Calculated properties

Within r2SCAN+rVV10//rev-vdW-DF2, the reaction Hf(HBr)N* → HfN* + HBr* on Hf/N-terminated HfN(100) (remark: the same calculation in rev-vdW-DF2 missed its lab check; freeing the products takes more than this barrier; a reactant or product has no intact minimum; further bonds break past the saddle) is found to have an intrinsic activation energy of the surface step, from the adsorbed reactant of 0.25 eV. Within optB88-vdW//rev-vdW-DF2, the reaction Ir(C2H4)2(acac)* → Ir(CH3C(O)CC(CH3)O)(C2H4)2* + H* on Ir(211) precovered with 5.5 H per nm² (1.82 nm² cell, acac: acetylacetonate) (remark: the same calculation in rev-vdW-DF2 missed its lab check on clean surfaces' barriers) is found to have an intrinsic activation energy of the surface step, from the adsorbed reactant of 1.14 eV, a transition-state energy referenced to the vapor-phase reactant of -0.84 eV and a change in transition-state energy from the clean surface, with both energies relative to the gas of 1.46 eV. Within RPBE//rev-vdW-DF2, bond scission in HCOOH* to give HCO* and OH* on Mo(110) with a pre-existing CH2CHCH2 adlayer of density 2.7 nm⁻² (A = 1.12 nm²) is found to have an intrinsic activation energy of the surface step, from the adsorbed reactant of 0.38 eV. the reaction SiH3CH3* → CH3* + SiH3* on Ni/Si-terminated NiSi(111) precovered with 1.9 dmap per nm² (1.54 nm² cell, dmap: 1-dimethylamino-2-propoxide) was studied in RPBE//rev-vdW-DF2 (remark: an adsorbed state may be short-lived; the layer has a lower arrangement that the search missed; a lower path, on which other bonds change too, may exist; the reactant is unbound in this method, so this means little), where its intrinsic activation energy of the surface step, from the adsorbed reactant equals 2.57 eV. the reaction Ru(dmbd)(CO)3* → Ru(CO)3* + dmbd* on Ru(0001) precovered with 7.5 CO per nm² (1.59 nm² cell, dmbd: 2,3-dimethylbutadiene) was studied in r2SCAN+rVV10//rev-vdW-DF2 (remark: the same calculation in rev-vdW-DF2 missed its lab check on clean surfaces' barriers; DFT didn't follow the whole path; an earlier saddle may be higher), where its intrinsic activation energy of the surface step, from the adsorbed reactant equals 2.10 eV and its transition-state energy referenced to the vapor-phase reactant equals -1.84 eV. Within r2SCAN+rVV10//rev-vdW-DF2, the dissociation of adsorbed CH3OH into CH2OH* and H* on Rh(211) bearing 1.7 hexafluoroacetylacetonate per nm² (1.78 nm² cell, hfac: hexafluoroacetylacetonate) (remark: the same calculation in rev-vdW-DF2 missed its lab check on clean surfaces' barriers; the layer has a lower arrangement that the search missed; the layer rearranges into a higher form than its reference, and a lower one may exist; the search may have missed a lower arrangement of the layer; the slab's lower magnetic state isn't used) is found to have an intrinsic activation energy of the surface step, from the adsorbed reactant of 0.48 eV and a reverse activation energy relative to the separately adsorbed products of 0.60 eV. the reaction Al(Me-amd)I2* → AlI2* + Me-amd* on Al-terminated NiAl(100) (Me-amd: N,N'-dimethylacetamidinate) was studied in r2SCAN+rVV10//rev-vdW-DF2 (remark: the same calculation in rev-vdW-DF2 missed its lab check; a bond is so stretched that an adsorbate may be little more than its pieces; the surface itself rearranges; only an estimate, as no saddle converged; further bonds break past the saddle), where its intrinsic activation energy of the surface step, from the adsorbed reactant equals 1.15 eV. Within rev-vdW-DF2, CH2CHNH2* → CHCHNH2* + H* on the Al-terminated Ni2Al3(10-11) surface (remark: this method missed its lab check; a much lower path may exist) is found to have an intrinsic activation energy of the surface step, from the adsorbed reactant of 1.56 eV and a transition-state energy referenced to the vapor-phase reactant of -0.73 eV. Within RPBE//rev-vdW-DF2, the reaction Ru(C6H6)(chd)* → Ru(chd)* + C6H6* on Al-terminated RuAl(100) precovered with 14.9 Al per nm² (1.61 nm² cell, chd: 1,3-cyclohexadiene) (remark: the barrier may be too high, as the path starts above the reactants' lowest state; the layer is metastable; DFT didn't follow the whole path; the reactant is unbound in this method, so this means little) is found to have an intrinsic activation energy of the surface step, from the adsorbed reactant of 1.59 eV. the surface reaction CH2CHCHO_ads → CH2CHCO_ads + H_ads on single-crystal Ni(111) was studied in r2SCAN+rVV10//rev-vdW-DF2 (remark: the same calculation in rev-vdW-DF2 missed its lab check), where its intrinsic activation energy of the surface step, from the adsorbed reactant equals 0.54 eV and its transition-state energy referenced to the vapor-phase reactant equals -1.71 eV. the reaction AlH(dmap)* → AlH* + dmap* on Al/Cu-terminated θ-CuAl2(101) (dmap: 1-dimethylamino-2-propoxide) was studied in optB88-vdW//rev-vdW-DF2 (remark: the same calculation in rev-vdW-DF2 missed its lab check; the surface itself rearranges; DFT didn't follow the whole path), where its intrinsic activation energy of the surface step, from the adsorbed reactant equals 1.10 eV.